amorphous HfO2 with 6.7 OH per nm², carrying the product of O-H* + MoCp2H2 → O-MoH(C5H5)2* + H2, H2 adsorbed, 1.19 nm² cell, gas at 10 Pa by transition-state theory on ωB97M-V//r²SCAN+rVV10 (remark: not checked against measurements; one patch of a glass that a learned potential made; the reference surface relaxed to a lower form) → log10 θ_mol,eq (fractional, non-reactive) at 250 °C -7.7
Si(100)-(2×1), with one NH2 and one H on each dimer, and every NH2 on the same side of the row, reaction [C4H9S]* + MoO2Cl2 → Cl* + [C4H9S]MoO2Cl at a full inhibitor layer of butanethiol (bound by BuSH + NH2* → C4H9S* + NH3; 3.4 per nm²), 1.18 nm² cell, gas at 10 Pa by transition-state theory on r²SCAN+rVV10 (remark: not checked against measurements; an unconfirmed saddle; with estimated vibrations) → Arrhenius E_a of the reaction from the adsorbed state at 400 °C 1.25 eV, base-10 logarithm of the Arrhenius A factor for reaction from the adsorbed precursor state in s⁻¹ at 400 °C 10.4, log10 of the forward rate constant from the adsorbed state (s⁻¹) at 400 °C 1.0, lg(k_rev/s⁻¹), T = 400 °C 2.5, log10 of the fraction of impinging molecules that react at 400 °C -13.4